Task: estimate the PBEsol result for Nb4NiPt (space group No. 10).
Answer: near-Fermi-level density of states (DOS, window half-width ≈ 0.4 eV) 0.798 states/eV per atom and mixing energy relative to Nb2Pt and Nb2Ni in the Fmmm structure -7.501 meV per atom